Simulation summary

compound, symmetry, theory, vibrational Helmholtz free energy at 50 K [meV/atom], vibrational Helmholtz free energy at 100 K [meV/atom], vibrational Helmholtz free energy at 200 K [meV/atom], vibrational Helmholtz free energy at 298 K [meV/atom], vibrational Helmholtz free energy at 600 K [meV/atom], vibrational Helmholtz free energy at 1000 K [meV/atom]
SrB12H12, P31c, r²SCAN, 189, 189, 185, 179, 143, 56
RuAsTe, "P2_1/c, no. 14", r²SCAN, 34, 31, 15, -11, -135, -358
RbBS3, P21/c, r²SCAN, 54, 49, 32, 7, -110, -320
RbVO3, "Pbcm, no. 57", r²SCAN, 63, 59, 43, 19, -92, -293
fluorite-type SrCl2, -, r²SCAN+rVV10, 25, 21, -1, -35, -181, -435
Sr3FeN3, "Cmcm, no. 63", r²SCAN, 48, 46, 31, 8, -103, -307
YAl3O6, C2/c, r²SCAN, 84, 84, 78, 67, 0.0, -142
hexagonal Li2O2, P63/mmc, r²SCAN, 75, 75, 69, 58, -13, -161